First-principles data

With DFT (PBEsol), we obtain for a sheet of ordered W0.5Mo0.5Te2 an average in-plane Young's modulus of the sheet of 92.35 N/m.

With revPBE, we obtain for a sheet of S2W an average in-plane Young's modulus of the sheet of 135.1 N/m.

With DFT (PBE), we obtain for a sheet of PtSe2 an average in-plane Young's modulus of the sheet of 69.08 N/m.

Calculations on a sheet of ordered Sn0.5Ge0.5S2 with DFT (PBE) yield an average in-plane Young's modulus of the sheet of 72.49 N/m.

Calculations on a sheet of BrNSn with DFT (PBE) yield an average in-plane Young's modulus of the sheet of 112.3 N/m.

With DFT (LDA), we obtain for a sheet of CdSe an average in-plane Young's modulus of the sheet of 65.46 N/m.

Calculations on a sheet of MoTe2 with CHGNet 0.3.0 (machine-learned potential) yield an average in-plane Young's modulus of the sheet of 48.81 N/m.

With DFT (PBEsol), we obtain for a sheet of ordered Hf0.5Ti0.5Se2 an average in-plane Young's modulus of the sheet of 67.64 N/m.

Calculations on a sheet of GaSSeTl with DFT (PBEsol) yield an average in-plane Young's modulus of the sheet of 50.99 N/m.

With GFN1-xTB (tight binding), we obtain for a sheet of MoS2 an average in-plane Young's modulus of the sheet of 78.82 N/m.

With DFT (PBEsol), we obtain for a sheet of ordered W0.5Mo0.5S0.5Te1.5 an average in-plane Young's modulus of the sheet of 101.3 N/m.

Calculations on a sheet of NbS2 with PET-OMat-S (machine-learned potential) yield an average in-plane Young's modulus of the sheet of 71.72 N/m.

Calculations on a sheet of AuI with PET-OMAD-S+D3(BJ) (machine-learned potential) (remark: doubtful: it relaxed to a cell whose proportions differ from the given one's by over 8%) yield an average in-plane Young's modulus of the sheet of 21.09 N/m.

With PET-MAD-S 1.6 (machine-learned potential), we obtain for a sheet of Te2Ti an average in-plane Young's modulus of the sheet of 42.84 N/m.

With DFT (PBE), we obtain for a sheet of Hf3SnS8 an average in-plane Young's modulus of the sheet of 64.85 N/m.

Calculations on a sheet of InS with MACE-MPA-0+D3(BJ) (machine-learned potential) yield an average in-plane Young's modulus of the sheet of 60.39 N/m.

Calculations on a sheet of Te2W with revPBE yield an average in-plane Young's modulus of the sheet of 82.34 N/m.

With DFT (PBEsol), we obtain for a sheet of C2SbV an average in-plane Young's modulus of the sheet of 133.1 N/m.

With PET-OMat-S (machine-learned potential), we obtain for a sheet of As2PbSn an average in-plane Young's modulus of the sheet of 46.82 N/m.

Calculations on a sheet of InSbSe3 with DFT (PBEsol) yield an average in-plane Young's modulus of the sheet of 58.10 N/m.

With optB88-vdW, we obtain for a sheet of GeTe an average in-plane Young's modulus of the sheet of 30.44 N/m.

Calculations on a sheet of Bi2S3 with MACE-MPA-0+D3(BJ) (machine-learned potential) yield an average in-plane Young's modulus of the sheet of 57.02 N/m.

With DFT (PBE), we obtain for a sheet of GeSe an average in-plane Young's modulus of the sheet of 24.92 N/m.

Calculations on a sheet of HfSSe with DFT (r2SCAN) yield an average in-plane Young's modulus of the sheet of 79.45 N/m.